{"compound": "monoclinic Sr2Ag2TiSe5", "space_group": "No. 12", "method": "DFT-PBEsol", "density of electronic states g(E) within roughly 0.2 eV on either side of the Fermi level [states/eV per atom]": 0.122}
{"compound": "monoclinic TiAsSe4", "space_group": "No. 10", "method": "HSE06+D3(BJ)", "density of electronic states g(E) within roughly 0.2 eV on either side of the Fermi level [states/eV per atom]": 0.305}
{"compound": "cubic MoMnIrGe", "space_group": "No. 216", "method": "DFT (r2SCAN)", "remark": "doubtful", "density of electronic states g(E) within roughly 0.2 eV on either side of the Fermi level [states/eV per atom]": 0.313, "⟨vF⟩ [10⁵ m/s]": 3.216, "electron spin polarization in an energy window around EF [%]": 80.20, "Voigt–Reuss–Hill shear modulus [GPa]": 97.18, "E_VRH [GPa]": 253.2, "elastic stiffness coefficient c11 [GPa]": 317.7}
{"compound": "Ir3Se2Te4", "space_group": "C2/m", "system": "+1.5% uniaxial strain along [100], other dimensions held", "method": "DFT (r2SCAN)", "density of electronic states g(E) within roughly 0.2 eV on either side of the Fermi level [states/eV per atom]": 0.180, "strain energy per atom [meV/atom]": 3.521, "longitudinal stress in uniaxial tension (+) or compression (−) [GPa]": 3.278}
{"compound": "Co2GaGe", "space_group": "Fm-3m", "method": "PBEsol+SOC", "density of electronic states g(E) within roughly 0.2 eV on either side of the Fermi level [states/eV per atom]": 0.412, "maximum atom-resolved spin moment [Bohr magnetons]": 0.614, "maximum absolute site-resolved orbital moment m_orb [Bohr magnetons]": 0.026}
{"compound": "MoAlO2", "space_group": "R-3m", "system": "at 8 GPa", "method": "hybrid DFT (HSE06)", "density of electronic states g(E) within roughly 0.2 eV on either side of the Fermi level [states/eV per atom]": 0.175, "⟨vF⟩ [10⁵ m/s]": 9.005}
{"compound": "tetragonal LaCoIn5", "space_group": "No. 123", "method": "DFT-PBEsol", "density of electronic states g(E) within roughly 0.2 eV on either side of the Fermi level [states/eV per atom]": 0.386}
{"compound": "V4CrMn", "space_group": "P4/mmm", "system": "+1.2% biaxial strain in the (100) plane", "method": "DFT-PBEsol", "density of electronic states g(E) within roughly 0.2 eV on either side of the Fermi level [states/eV per atom]": 0.850, "strain energy per atom [meV/atom]": 4.381, "mean in-plane stress σ∥ (positive = tensile) [GPa]": 5.046}
{"compound": "tetragonal HfZrZn2Ga4", "space_group": "No. 139", "system": "+1% biaxial strain parallel to (110)", "method": "DFT (r2SCAN)", "density of electronic states g(E) within roughly 0.2 eV on either side of the Fermi level [states/eV per atom]": 0.242, "strain energy per atom [meV/atom]": 2.340, "mean in-plane stress σ∥ (positive = tensile) [GPa]": 2.370}
{"compound": "Ti4InSn", "space_group": "P-6m2", "method": "vdW-DF3-opt1", "density of electronic states g(E) within roughly 0.2 eV on either side of the Fermi level [states/eV per atom]": 1.069}
{"compound": "cubic NbRh2", "space_group": "No. 227", "method": "DFT (LDA)", "density of electronic states g(E) within roughly 0.2 eV on either side of the Fermi level [states/eV per atom]": 1.410}
{"compound": "cubic MgAuSb", "space_group": "No. 216", "system": "+1% biaxial strain parallel to (001)", "method": "HSEsol", "density of electronic states g(E) within roughly 0.2 eV on either side of the Fermi level [states/eV per atom]": 0.098, "strain energy per atom [meV/atom]": 1.249, "mean in-plane stress σ∥ (positive = tensile) [GPa]": 0.929}